Simulation summary

pyrochlore Ca2Nb2O7, Fe_Nb defect, 1 in 8 by hybrid DFT (HSE06) → ΔE_sub 7.6 eV